Relaxed structures from a DFT study of amorphous Ti48Al12O40; melt-quenched

They can include metastable forms, forms that only their symmetry keeps from distorting, and reference structures, such as a clean host or a free molecule. Many lattices were held, and may come from another functional. Learned potentials proposed many of the starting structures, and made any amorphous part.

A cell of the glass (17 Al, 56 O and 67 Ti atoms), relaxed in PBEsol with its volume free:
140
Lattice="12.0386 0 0 0 12.0386 0 0 0 12.0386" pbc="T T T"
Ti 9.323 7.823 0.15
Ti 11.473 2.849 0.263
O 0.54 4.564 0.364
Ti 2.477 7.866 0.747
O 3.5 9.693 0.731
Al 6.383 4.298 0.81
O 0.591 7.193 0.772
O 7.53 8.445 0.783
Ti 7.999 10.419 0.796
Ti 8.573 1.426 0.915
Ti 5.998 7.057 0.893
Ti 11.149 5.851 1.103
O 9.893 9.692 1.094
Ti 3.908 5.212 1.318
Ti 11.749 8.884 1.279
Ti 5.225 1.827 1.412
Ti 1.924 10.719 1.507
Al 2.203 1.748 1.678
O 10.343 1.973 1.779
Al 8.49 5.57 1.761
O 4.879 0.009 2.014
Ti 11.817 0.554 2
O 2.413 6.259 2.117
O 6.537 10.219 2.143
Ti 1.284 4.269 2.251
Ti 4.612 9.937 2.345
O 8.637 11.743 2.369
O 0.212 10.57 2.456
Ti 6.832 8.357 2.914
Ti 10.775 3.621 2.961
O 11.783 5.461 3.034
Ti 6.658 12.015 2.967
Ti 0.867 7.228 3.05
Ti 10.274 10.257 3.075
Ti 7.094 2.888 3.215
O 4.348 5.123 3.336
Ti 6.242 5.56 3.312
Ti 3.895 7.121 3.318
O 11.121 8.347 3.277
O 2.991 10.696 3.266
Ti 3.705 3.267 3.377
O 8.673 9.007 3.428
O 5.312 2.04 3.508
Ti 9.323 1.178 3.604
O 10.883 0.06 3.667
Ti 3.879 0.423 3.688
O 9.035 3.146 3.659
Ti 9.512 7.226 3.779
O 5.028 8.849 3.947
Ti 1.149 1.948 4.186
O 1.992 4.066 4.193
Ti 1.265 10.642 4.232
O 1.312 8.656 4.346
O 7.525 1.26 4.38
O 7.19 7.039 4.362
O 7.075 10.917 4.652
O 6.903 4.236 4.753
O 3.072 1.998 4.879
Ti 0.524 5.19 4.905
O 9.343 5.647 4.925
O 0.847 0.233 5.266
O 3.674 6.934 5.294
Ti 11.454 8.709 5.281
Ti 8.511 9.738 5.263
Ti 5.307 10.371 5.311
Ti 8.89 3.799 5.517
Ti 5.533 7.603 5.486
Ti 10.911 11.487 5.506
O 4.122 11.871 5.531
Al 11.377 3.026 5.831
Ti 1.84 7.486 5.915
Ti 7.424 0.237 6.027
Ti 2.186 3.473 6.137
Ti 7.766 6.203 6.087
O 1.889 5.49 6.534
O 5.855 5.847 6.495
Ti 4.09 1.456 6.551
O 6.005 1.661 6.623
O 4.198 3.803 6.618
Ti 6.199 3.808 6.639
Ti 10.429 6.04 6.553
O 8.101 2.888 7.033
Ti 3.916 5.819 6.985
Ti 0.581 1.029 7.129
Al 1.391 9.968 7.06
Al 6.781 9.199 7.228
Al 9.115 8.148 7.275
O 2.32 1.964 7.378
Al 3.874 8.815 7.426
O 10.91 12.004 7.436
Ti 9.732 1.683 7.603
Ti 9.343 10.755 7.649
O 8.267 0.31 7.874
O 3.95 0.267 8.045
Al 11.55 8.372 8.044
Ti 0.654 5.885 8.09
Ti 8.533 4.421 8.345
Ti 6.216 6.701 8.343
Al 5.218 11.008 8.28
Ti 7.05 1.884 8.455
Ti 11.398 3.544 8.482
O 10.586 5.319 8.453
O 1.266 4.133 8.882
O 4.433 5.727 8.877
O 6.216 8.68 8.899
Ti 11.827 10.933 8.957
O 6.281 0.183 9.183
Ti 5.402 3.973 9.233
Ti 2.518 11.242 9.233
Ti 1.862 2.322 9.312
Ti 2.006 8.217 9.295
Ti 9.572 6.699 9.44
O 3.815 2.928 9.495
Ti 4.631 1.124 9.773
Al 9.766 9.34 9.861
Al 11.442 1.323 9.964
O 1.093 6.453 9.987
O 4.377 11.018 10.006
Ti 8.041 11.713 10.041
Al 9.212 2.452 10.185
O 2.738 0.998 10.484
Al 7.269 5.715 10.598
Ti 7.18 8.633 10.582
Ti 1.453 4.746 10.772
Ti 4.553 6.401 10.797
Ti 11.796 7.734 10.811
O 3.075 7.683 10.865
Ti 4.02 9.463 10.931
Al 6.718 2.439 11.104
Al 1.051 9.999 11.079
O 10.468 6.272 11.211
O 6.939 10.492 11.185
O 5.389 8.167 11.394
Al 9.454 4.632 11.466
O 3.269 4.861 11.452
Ti 1.239 0.543 11.577
O 5.109 1.429 11.575
Ti 3.546 2.836 11.564
Ti 10.71 11.062 11.755
O 8.929 11.915 11.81

A cell of the glass (17 Al, 56 O and 67 Ti atoms), relaxed in PBEsol with its volume free:
140
Lattice="11.9661 0 0 0 11.9661 0 0 0 11.9661" pbc="T T T"
Ti 3.916 8.414 0.152
Ti 1.453 6.93 0.319
Ti 4.68 10.911 0.277
O 6.615 11.201 0.335
Ti 8.599 11.713 0.343
Ti 6.207 1.202 0.367
O 6.022 5.212 0.356
Ti 11.233 4.414 0.501
Ti 10.966 8.111 0.537
O 2.842 10.205 0.642
Al 11.417 0.175 0.689
Al 2.189 4.244 0.683
Ti 8.849 2.35 0.769
O 8.137 6.729 0.839
O 4.438 1.972 0.923
Ti 2.146 0.227 1.076
Ti 8.315 8.887 1.084
O 6.938 2.93 1.158
O 11.698 6.278 1.176
O 5.194 7.38 1.19
O 0.795 8.65 1.242
Ti 5.047 3.759 1.434
O 10.68 2.86 1.546
Ti 3.563 6.288 2.02
O 8.412 10.61 1.983
Ti 6.604 6.377 2.163
O 9.895 8.271 2.232
Ti 0.62 2.478 2.26
Ti 2.259 9.38 2.337
Ti 6.515 11.186 2.446
Ti 10.098 6.279 2.532
Ti 4.231 0.943 2.622
O 2.497 1.977 2.648
O 7.113 8.32 2.556
Ti 0.855 5.42 2.73
O 5.124 5.198 2.797
Ti 5.08 8.634 2.788
Ti 9.435 0.165 2.927
Ti 6.835 1.925 2.958
O 2.486 11.484 2.991
O 8.79 2.098 3.091
O 8.806 4.955 3.098
Ti 0.229 11.336 3.084
O 4.999 2.695 3.311
Ti 10.212 3.574 3.318
Ti 3.161 3.772 3.593
O 11.895 6.991 3.586
O 2.653 5.725 3.74
O 10.462 10.585 3.675
O 0.831 9.481 3.762
Ti 10.947 8.685 3.877
O 3.528 9.063 4.013
O 7.013 6.245 4.125
O 5.945 10.036 4.075
Ti 3.975 10.923 4.32
Ti 2.049 1.122 4.427
O 8.206 11.706 4.446
Ti 2.437 7.501 4.542
Ti 7.304 8.171 4.507
Ti 5.098 6.167 4.563
Al 11.307 1.34 4.778
Al 0.626 3.568 4.793
O 6.737 1.691 4.92
Ti 8.582 5.347 5.038
Ti 11.453 5.983 5.189
Ti 8.687 1.65 5.278
O 4.397 4.382 5.266
Ti 6.399 11.736 5.294
Ti 5.088 2.517 5.385
O 8.597 9.216 5.464
Ti 9.649 10.941 5.607
Ti 0.821 10.144 5.692
O 2.322 11.523 5.686
O 11.074 9.243 5.825
O 8.459 3.581 5.851
Ti 4.957 8.727 5.852
O 1.188 6.436 6.099
O 2.191 8.846 6.135
O 4.771 10.783 6.162
Al 2.654 2.957 6.493
Ti 10.408 3.641 6.491
O 9.949 5.746 6.47
Ti 9.683 7.829 6.465
Ti 3.761 0.492 6.726
Al 7.045 6.785 6.82
Ti 0.902 0.69 6.872
O 6.023 3.212 7.058
Ti 5.085 4.964 7.067
Ti 2.739 7.169 7.109
Ti 7.558 9.507 7.196
Al 0.975 4.887 7.271
Al 10.111 1.069 7.437
O 0.609 10.782 7.558
Al 7.582 0.231 7.704
Ti 7.872 3.144 7.758
O 4.107 8.698 7.831
Ti 2.234 9.784 7.985
Ti 5.247 10.389 8.131
O 4.008 6.096 8.323
O 10.378 7.593 8.32
O 4.877 0.4 8.351
Ti 10.188 5.621 8.49
O 1.473 8.052 8.518
Al 9.63 10.597 8.513
Ti 5.136 2.322 8.618
Al 11.773 2.545 8.597
Ti 5.51 7.476 8.718
Al 2.183 1.882 8.898
Ti 3.15 4.372 8.852
O 6.703 9.052 8.944
Al 7.53 5.56 9.164
Ti 0.427 11.618 9.346
Ti 8.546 8.064 9.414
Ti 11.788 7.983 9.622
Ti 2.685 6.916 9.73
Ti 3.586 11.762 9.708
O 2.038 10.569 9.877
Al 7.625 1.48 10.038
Ti 9.643 3.469 9.965
O 4.727 3.779 10.007
Ti 0.772 4.679 10.076
O 5.064 10.531 10.253
Al 10.197 0.92 10.401
O 10.774 5.074 10.447
O 0.826 6.552 10.447
Ti 7.128 10.429 10.391
O 4.648 7.222 10.576
O 10.108 7.649 10.849
Al 10.401 10.236 10.917
Ti 6.676 3.796 11.057
O 2.312 8.33 11.081
Ti 3.673 2.382 11.174
Al 0.716 2.166 11.257
Ti 4.231 5.237 11.282
Ti 9.138 5.929 11.326
O 7.447 8.671 11.262
Ti 6.529 6.883 11.365
O 3.324 0.384 11.521
Ti 1.073 9.831 11.566
O 8.897 4.073 11.782

A cell of the glass (17 Al, 56 O and 67 Ti atoms), relaxed in PBEsol with its volume free:
140
Lattice="12.0653 0 0 0 12.0653 0 0 0 12.0653" pbc="T T T"
Ti 9.779 7.441 0.018
Ti 10.685 4.268 0.139
Al 4.546 3.018 0.162
Ti 6.915 4.916 0.247
O 2.165 5.289 0.208
Al 2.496 1.387 0.318
O 7.957 6.75 0.291
Ti 4.129 5.694 0.418
Ti 6.983 8.632 0.386
Al 6.893 1.795 0.462
Ti 0.568 6.112 1.069
O 10.643 6.152 1.148
O 7.587 10.318 1.175
O 0.18 4.215 1.438
O 5.349 9.097 1.433
Ti 0.979 9.153 1.431
Ti 8.596 0.039 1.646
O 9.757 3.61 1.725
Ti 2.088 3.713 1.655
O 1.782 7.485 1.661
Al 3.039 11.04 1.697
Ti 10.697 1.778 1.757
Ti 5.843 10.978 2.086
O 7.225 4.793 2.198
O 4.202 6.53 2.227
Ti 7.822 6.724 2.34
Ti 8.161 3.055 2.428
Ti 4.359 1.497 2.464
Al 11.094 11.005 2.472
Ti 1.182 0.749 2.662
Ti 5.251 4.87 2.742
Ti 10.694 7.53 2.694
Ti 8.633 9.626 2.827
O 2.567 2.229 2.915
Ti 5.408 7.865 2.86
O 0.004 2.248 3.053
Ti 2.451 6.277 3.119
O 9.257 1.471 3.17
O 0.077 8.762 3.346
O 0.099 6.166 3.356
O 7.671 11.417 3.36
O 5.277 0.22 3.59
O 5.132 3.028 3.629
Ti 0.329 4.175 3.643
O 9.26 6.292 3.617
O 7.253 8.278 3.576
O 2.428 8.093 4.04
Ti 1.572 9.958 3.95
Ti 3.174 3.409 4.333
O 7.841 3.207 4.359
O 3.815 5.301 4.397
O 1.687 11.92 4.368
Ti 9.464 11.884 4.354
O 4.837 7.725 4.705
Ti 3.675 11.772 4.676
Ti 10.837 9.445 4.77
Ti 0.73 7.404 4.914
Ti 8.679 7.733 4.949
Ti 9.586 2.632 4.977
Ti 10.631 5.971 4.992
Ti 6.609 11.89 5.002
Al 6.207 3.263 5.095
O 10.897 3.979 5.052
O 1.326 3.404 5.193
Ti 6.321 8.905 5.341
O 3.473 1.489 5.449
O 10.613 1.095 5.542
Ti 5.423 5.97 5.527
Ti 0.12 12.014 5.554
O 6.986 7.018 5.739
Ti 3.36 8.464 5.75
O 6.307 1.623 5.966
Al 2.795 5.615 6.011
O 8.298 11.953 5.956
O 9.324 6.407 6.51
O 11.875 6.496 6.507
Al 0.994 9.586 6.522
Ti 0.323 4.545 6.585
Ti 2.214 2.467 6.711
Ti 8.274 10.06 6.693
O 8.915 2.681 6.825
O 1.049 1.004 6.9
Al 4.934 10.615 6.867
Ti 4.665 1.152 7.069
Al 10.771 10.492 7.118
Al 4.508 3.847 7.277
Ti 10.574 7.864 7.254
Ti 9.596 0.723 7.351
Ti 9.361 4.561 7.354
Ti 7.713 7.255 7.539
O 3.188 7.959 7.612
Ti 7.19 2.395 7.694
Ti 1.323 7.117 7.756
Ti 4.434 6.515 7.979
Ti 2.077 11.721 7.997
Al 6.705 4.876 8.063
O 11.105 4.291 8.164
O 8.625 8.828 8.333
O 5.992 7.643 8.55
Al 2.34 4.702 8.572
Al 7.3 11.997 8.72
O 10.693 1.456 8.819
Ti 0.306 2.665 8.821
O 11.596 7.227 8.849
O 10.993 9.764 8.772
Ti 2.85 9.228 8.98
Ti 6.623 9.414 8.951
O 1.243 10.379 9.336
Ti 11.599 11.696 9.259
Ti 4.605 11.357 9.536
O 1.172 0.791 9.577
Ti 2.979 1.751 9.624
Ti 11.969 5.481 9.736
Al 8.653 5.566 9.825
Ti 9.237 10.183 9.754
O 4.705 9.364 9.892
Al 5.709 1.647 9.951
Ti 4.859 4.38 9.962
Ti 0.166 8.757 10.015
Al 7.677 3.27 10.268
Ti 5.149 7.404 10.33
Ti 9.51 1.042 10.462
Ti 2.304 6.716 10.605
O 0.078 3.69 10.736
O 7.592 9.383 10.709
O 10.164 5.703 10.813
Ti 2.143 3.854 10.985
Ti 1.887 11.179 11.038
O 10.285 8.989 11.107
Ti 0.277 1.652 11.248
O 5.632 5.764 11.188
O 0.472 6.986 11.18
Ti 7.14 11.29 11.369
O 9.141 11.515 11.625
O 3.755 7.545 11.682
Ti 4.286 9.546 11.843
O 0.574 9.779 11.757
O 10.54 2.142 11.891
Ti 10.947 10.813 11.925
Ti 4.736 0.186 12.032
